Computed values

Bi$_2$Ca$_2$O$_5$ in P-1, N$_\text{O}$ by the study of a defect (r2SCAN, against HSE06's band edges) -> defect formation enthalpy at mid-gap E$_F$ under the growth conditions most favourable to the defect 3.12 eV